DFT results

Formula, Symmetry, Theory, Mean distance from S to its 6 nearest neighbours [Å]
orthorhombic SnBi2Se2S, Imm2, DFT (PBE), 2.982